| Formula | Symmetry | Case | Method | Remark | Result |
|---|---|---|---|---|---|
| CrB-type ScSi | Cmcm | at 7.5 GPa | DFT (PBEsol) | without LO-TO splitting | highest zone-center phonon frequency 438 cm-1 |
| SrRu2GeAs | I4mm | +1% biaxial strain in the (001) plane | PET-OMat-S (machine-learned potential) | - | lowest optical phonon at the zone centre (negative if imaginary) 104.3 cm⁻¹ |
| orthorhombic Cd2ZrO4 | Imma | constrained to the Mg2ZrO4 lattice | HSE06 hybrid DFT | - | calculated band gap 3.63 eV |
| tetragonal La5ScIn2N2 | I4/mmm | - | r2SCAN meta-GGA | - | formation energy -1.04 eV/atom |
| orthorhombic YScIn2N4 | Pmm2 | uniaxial strain ε = -2% along [001] | PBEsol on HSE06 bands + SOC | - | electron mobility at 300 K (mean over directions) 488.1 cm²/(V s); electron mobility at 300 K (along the stress) 647.2 cm²/(V s); electron mobility at 300 K (across the stress, on average) 408.6 cm²/(V s) |
| orthorhombic BaCuSn | Imm2 | - | DFT (PBEsol) | - | phonon-limited resistivity at 300 K 60.1 μΩ cm |
| monoclinic AlNbO4 | C2/m | - | r2SCAN+D3(BJ)-ATM | - | mean electronic relative permittivity 3.899; long-wavelength refractive index (mean over directions) 1.974 |
| orthorhombic HgCd3STe3 | Amm2 | - | AM05 | doubtful: it includes the strain energy of another functional's geometry | formation energy -0.34 eV/atom |
| monoclinic In2Al2S2TeSe | Pm | - | DFT (PBEsol) | - | density 4.806 g/cm³; mean distance to the nearest neighbour 2.433 Å; lattice constant a 4.536 Å; lattice constant b 3.977 Å; lattice constant c 10.62 Å; β of the conventional cell 90.50 ° |
| trigonal BaCaAg2P2 | P-3m1 | - | r2SCAN meta-GGA | - | lowest optical phonon at the zone centre (negative if imaginary) 76.91 cm⁻¹; mean lattice thermal conductivity at 300 K 2.743 W/(m K); lattice thermal conductivity across the c axis at 300 K 3.144 W/(m K); lattice thermal conductivity along the c axis at 300 K 1.941 W/(m K); mean lattice thermal conductivity at 300 K with a single isotope of each element 2.760 W/(m K) |
| Sc4PdAg | Cmmm | - | WC | - | calculated band gap 0.00 eV |
| tetragonal NiCu4 | I4/m | - | DFT (PBEsol) | - | density of states within about 0.4 eV of the Fermi level 0.539 states/eV per atom; highest zone-centre vibration of the computed cell 272.3 cm⁻¹ |
| rhombohedral InAlPAs | R3m | - | SG4 | - | calculated smallest direct gap 1.222 eV |
| monoclinic BaZrAs2O8 | C2/m | constrained to the BaTiAs2O8 lattice | HSE12+SOC | - | calculated band gap 6.49 eV |
| HfNi4Cu | F-43m | on the lattice of TaNi4Cu | r2SCAN meta-GGA | - | phonon-limited resistivity at 300 K 12.2 μΩ cm |
| trigonal Sn2TiS2Se4 | P-3m1 | biaxial ε∥ = -1.5%, (0001) plane | MACE-MPA-0+D3(BJ) (machine-learned potential) | - | lowest optical phonon at the zone centre (negative if imaginary) 19.33 cm⁻¹ |